Mn2Zr2CSi2 in I4/mmm | LDA+SOC | density of electronic states g(E) within roughly 0.2 eV on either side of the Fermi level 0.719 states/eV per atom | largest local magnetic moment (spin contribution) 0.714 μB | largest magnitude of the atomic orbital moment μ_L 0.007 μB
Cu2CdSiTe4 in Aem2 | GGA-PBEsol | onset of the high-absorption region (α ≥ 10/μm) 1.196 eV | reflectivity at 589 nm 37.45 % | refractive index at a wavelength of 589 nm 3.798 | k at 589 nm 1.126 | refractive index at a wavelength of 193 nm 1.440 | k at 193 nm 2.232
Ag3Rh3Ir6Al4 in Cm, at 2 GPa | GGA-PBEsol | V/N 14.2 Å³ per atom
Sc3HfCo4 in Pmmm, ↑↓↑↓ spin stacking of (010) planes | GGA-PBEsol | V/N 14.6 Å³ per atom